{"formula": "interstitial oxygen near the interface between amorphous HfO2 and the underlying amorphous InGaZn4O7", "case": "1.2 Å into the amorphous HfO2 from interface 1, bonded to 2 O at charge +2, bonded to 2 Hf + 1 Zn at charge -2, Fermi level at the VBM of amorphous InGaZn4O7, against O2 molecules", "xc": "HSE06 hybrid DFT", "remark": "one site in one model; its depth differs with its charge; not checked against measurements", "E^f (q = +2) [eV]": -1.56}
{"formula": "interstitial fluorine in low-density amorphous InGaZnO4 (4.75 g/cm³)", "case": "at a site where it rests at charge -1 as a fluoride ion, with F bonded to Zn at 1.95 Å, In at 2.25 Å, Fermi level at the conduction band minimum, against ½F2", "xc": "HSE06 (relaxed in HSE06)", "remark": "a learned potential made the glass; not checked against measurements; one site in one model", "defect formation energy E^f[X^q] for q = -1 [eV]": -3.05}
{"formula": "NH2NH(ads) on NH-precovered Ru(0001) with a NH areal density of 5.9 × 10^14 cm⁻²", "case": "1.02 nm² cell", "xc": "RPBE//rev-vdW-DF2", "remark": "the same calculation in rev-vdW-DF2 missed its lab check on clean surfaces", "formation energy (reference species: NH3(g), H2(g)) [eV]": 1.76, "change in E_ads with respect to the pristine surface (positive = less strongly bound) [eV]": 0.68}
{"formula": "CH3C(O)2CHC(CH3)O adsorbed on Ir(111)", "xc": "optB88-vdW//rev-vdW-DF2", "remark": "the same calculation in rev-vdW-DF2 missed its lab check", "formation energy w.r.t. CH4(g) + H2O(g) + H2(g) [eV]": 4.64}
{"formula": "adsorbed CH3N(CH2)CH2CN(CH3)CH3 on Co(0001)", "xc": "rev-vdW-DF2", "remark": "this method missed its lab check", "formation energy w.r.t. CH4(g) + NH3(g) + H2(g) [eV]": 5.40}
{"formula": "N-doped amorphous In-Ga-O (one N_O, In:Ga = 3:1)", "case": "at an O site originally bonded to Ga at 1.81 Å, Ga at 1.99 Å, In at 2.10 Å, Fermi level at the conduction band minimum, against ½N2 and ½O2", "xc": "DD-PBE0", "remark": "a learned potential made the glass; not checked against measurements, and a related check on crystals missed; one site in one model; includes a lasting rearrangement of the glass", "defect formation energy E^f[X^q] for q = -1 [eV]": 3.66}
{"formula": "interstitial hydrogen near the interface between amorphous HfO2 and the underlying amorphous In3GaZn2O8", "case": "2.9 Å into the amorphous HfO2 from interface 2, bonded to 1 O at charge +1, bonded to 2 Hf + 1 Zn at charge -1, Fermi level at the VBM of amorphous In3GaZn2O8, against H2 molecules", "xc": "HISS", "remark": "one site in one model; not checked against measurements", "E^f (q = +1) [eV]": -3.43}
{"formula": "adsorbed SiHN(CH3)2 on Si-terminated CoSi2(111)", "xc": "optB88-vdW//rev-vdW-DF2", "remark": "the same calculation in rev-vdW-DF2 missed its lab check", "reaction energy of formation from gaseous CH4, NH3, SiH4 and H2 [eV]": 0.32}
{"formula": "MoO2(NH2)Br adsorbed on Mo/N-terminated β-Mo2N(001)", "xc": "rev-vdW-DF2", "remark": "this method missed its lab check", "formation energy w.r.t. Mo(s) + HBr(g) + NH3(g) + H2O(g) + H2(g) [eV]": -5.59}
{"formula": "ScCl adsorbed on the mixed aluminum/scandium-terminated (111) face of Al3Sc already covered with 12.1 nitrogen atoms per square nanometer", "case": "1.16 nm² cell", "xc": "r2SCAN+rVV10//rev-vdW-DF2", "remark": "the same calculation in rev-vdW-DF2 missed its lab check on clean surfaces; the surface itself rearranges; the layer has a lower arrangement that the search missed; may include a further rebuilding of the surface", "energy of formation from Sc(s), HCl(g) and H2(g) [eV]": -5.41, "change in E_ads with respect to the pristine surface (positive = less strongly bound) [eV]": -2.93}
{"formula": "single F-for-O substitution in an amorphous oxide with cation composition In:Ga:Zn = 5:1:3", "case": "at an O site originally bonded to Ga at 1.85 Å, Zn at 1.94 Å, Zn at 1.95 Å, Fermi level at the conduction band minimum, against ½F2 and ½O2", "xc": "HSE06 hybrid DFT", "remark": "a learned potential made the glass; not checked against measurements; one site in one model", "defect formation energy E^f[X^q] for q = +1 [eV]": -0.54, "defect formation energy E^f[X^q] for q = -1 [eV]": 0.69}
{"formula": "interstitial fluorine in amorphous indium gallium zinc oxide (In:Ga:Zn = 4:1:1)", "case": "mean over 5 sites with 2 In around the defect's anion, Fermi level at the conduction band minimum, against ½F2", "xc": "HSE06 hybrid DFT", "remark": "a learned potential made the glass; not checked against measurements", "defect formation energy E^f[X^q] for q = -1 [eV]": -3.04}